First-principles data

Within r2SCAN, the (0001) surface of Mg15Al (P-6m2) is found to have a γ_surf of 0.6 J/m^2.
Within an optimally tuned hybrid (PBE-based), Ag2AlBS4 (I-4) is found to have a tuned fraction of short-range exact exchange of 29.3 % and a spatial spread of the Wannier orbital on which the hybrid functional is tuned of 2.17 Å².
Within r2SCAN, SrHgGe (P63mc) is found to have a net magnetic moment μ of 0.0 μB/atom.
Within r2SCAN, Hg8S15SeSr8 (P1) is found to have a bulk modulus B0 of 20 GPa.